Task: estimate the LDA on r2SCAN+rVV10 geometries result for a freestanding (110)-oriented tetragonal Hf0.5Zr0.5O2 (P42/nmc) thin film with a thickness of 6 cation layers (orientation given in the axes of a 3.6 × 3.6 × 5.2 Å cell, Hf planes alternating with Zr planes, 1 HCl per surface, in-plane cell area 26 Å²) (remark: not checked against measurements).
Answer: bulk energy difference ΔE, parent phase minus monoclinic (P21/c) phase 84.7 meV per cation